Computed values

LAK run on Mg3ZnTi2Si2O12 (space group P1, no. 1), keeping the Mg3ZnGe2Si2O12 lattice finished: calculated E_g^dir = 3.955 eV
DFT-LDA run on Ag3NbS3Se (space group R3m, no. 160) finished: calculated E_g^dir = 1.920 eV